Calculations on an O atom (bonded to 1 In and 2 Ga; 1.71 Å from the defect) at interstitial H (charge +1; as a hydroxyl; nearest metals Ga at 2.4 Å, Ga at 2.5 Å, Ga at 2.6 Å, Ga at 2.6 Å and In at 2.7 Å) in In-Ga-Zn oxide (amorphous, 1:4:1 metal atomic ratio) with r²SCAN (remark: not checked against measurements; a learned potential made the glass; without the cell's charged background, about 0.2 eV higher per unit of positive charge; with the core hole its sign may differ) yield an initial-state O 1s binding-energy shift (relative to its element's mean in the defect-free film) of 0.44 eV and an initial-state O 1s binding-energy shift (relative to the same atom without the defect) of 0.64 eV.

Calculations on an O atom (bonded to 2 In and 1 Zn; 3.18 Å from the defect) at an O vacancy (charge 0; the missing O was bonded to 1 In and 2 Zn; nearest metals Zn at 1.4 Å, In at 1.7 Å, Zn at 1.8 Å, In at 3.2 Å and Zn at 3.5 Å) in amorphous InGaZnO4 (cooled at 270 K/ps) with r²SCAN (remark: not checked against measurements; a learned potential made the glass; the structure isn't a minimum in HSE06; with the core hole its sign may differ) yield an initial-state O 1s binding-energy shift (relative to its element's mean in the defect-free film) of -0.07 eV and an initial-state O 1s binding-energy shift (relative to the same atom without the defect) of 0.07 eV.

With r²SCAN, we obtain for an O atom (bonded to 3 Ga; 2.84 Å from the defect) at interstitial H (charge -1; as H on metal; nearest metals Ga at 1.6 Å, Zn at 2.4 Å, Ga at 3.0 Å, Ga at 3.2 Å and Zn at 3.3 Å) in amorphous Ga-Zn oxide (Ga:Zn = 1:1) (remark: not checked against measurements; a learned potential made the glass; usually not the lowest form at this charge; without the cell's charged background, about 0.2 eV higher per unit of positive charge; with the core hole its sign may differ) an initial-state O 1s binding-energy shift (relative to its element's mean in the defect-free film) of -0.28 eV and an initial-state O 1s binding-energy shift (relative to the same atom without the defect) of -0.16 eV.

With r²SCAN, we obtain for an O atom (bonded to 1 Ga and 3 Zn; to 4 Zn without the defect; 3.45 Å from the defect) at interstitial H (charge +1; as a hydroxyl; nearest metals Ga at 2.5 Å, Zn at 2.7 Å, In at 2.8 Å, Ga at 3.4 Å and Ga at 3.4 Å) in In-Ga-Zn oxide (amorphous, 1:3:2 metal atomic ratio) (remark: not checked against measurements; a learned potential made the glass; without the cell's charged background, about 0.2 eV higher per unit of positive charge; with the core hole its sign may differ) an initial-state O 1s binding-energy shift (relative to its element's mean in the defect-free film) of -0.24 eV and an initial-state O 1s binding-energy shift (relative to the same atom without the defect) of 0.42 eV.

With r²SCAN, we obtain for an O atom (of a hydroxyl; neighbours In at 2.19 Å (which has 6 O), In at 2.21 Å (6 O), In at 2.44 Å (6 O); H at 0.966 Å; 0.97 Å from the defect) at interstitial H (charge +1; as a hydroxyl; nearest metals Zn at 2.3 Å, In at 2.6 Å, In at 2.7 Å, In at 2.7 Å and Zn at 3.0 Å) in In-Ga-Zn oxide (amorphous, 5:1:3 metal atomic ratio) (remark: not checked against measurements; a learned potential made the glass; without the cell's charged background, about 0.2 eV higher per unit of positive charge; with the core hole its sign may differ) an initial-state O 1s binding-energy shift (relative to its element's mean in the defect-free film) of 0.88 eV and an initial-state O 1s binding-energy shift (relative to the same atom without the defect) of 1.69 eV.

With r²SCAN, we obtain for an O atom (bonded to 2 In and 1 Ga; 2.73 Å from the defect) at interstitial H (charge -1; as H on metal; nearest metals Zn at 1.7 Å, Ga at 1.8 Å, In at 2.6 Å, Ga at 3.2 Å and Zn at 3.2 Å) in In-Ga-Zn oxide (amorphous, 3:1:2 metal atomic ratio) (remark: not checked against measurements; a learned potential made the glass; usually not the lowest form at this charge; without the cell's charged background, about 0.2 eV higher per unit of positive charge; with the core hole its sign may differ) an initial-state O 1s binding-energy shift (relative to its element's mean in the defect-free film) of 0.43 eV and an initial-state O 1s binding-energy shift (relative to the same atom without the defect) of -0.20 eV.

With r²SCAN, we obtain for an O atom (bonded to 2 In and 1 Zn; 3.34 Å from the defect) at an O vacancy holding one H (charge +1; as H on metal; the missing O was bonded to 4 In; nearest metals In at 2.0 Å, In at 2.3 Å, In at 2.5 Å, In at 2.7 Å and In at 3.6 Å) in In-Ga-Zn oxide (amorphous, 2:1:1 metal atomic ratio) (remark: not checked against measurements; a learned potential made the glass; without the cell's charged background, about 0.2 eV higher per unit of positive charge; with the core hole its sign may differ) an initial-state O 1s binding-energy shift (relative to its element's mean in the defect-free film) of 0.00 eV and an initial-state O 1s binding-energy shift (relative to the same atom without the defect) of -0.04 eV.

Calculations on an O atom (bonded to 1 In, 1 Ga and 1 Zn; 3.01 Å from the defect) at an O vacancy (charge 0; the missing O was bonded to 1 In, 1 Ga and 2 Zn; nearest metals Zn at 1.6 Å, Zn at 1.7 Å, In at 2.1 Å, Ga at 2.9 Å and Ga at 3.7 Å) in amorphous In-Ga-Zn oxide (In:Ga:Zn = 1:1:2) with r²SCAN (remark: not checked against measurements; a learned potential made the glass; includes a lasting rearrangement of the glass; with the core hole its sign may differ) yield an initial-state O 1s binding-energy shift (relative to its element's mean in the defect-free film) of -0.49 eV and an initial-state O 1s binding-energy shift (relative to the same atom without the defect) of 0.23 eV.